Computed values

1. monoclinic Ti2MoSi2 (C2/m): DFT (PBEsol) enthalpy of formation -0.4 eV per atom
2. Na2LaBiTeS3 (Pm), +0.5% uniaxial strain along [001]: GW (G₀W₀@r²SCAN) computed minimum direct band gap 2.960 eV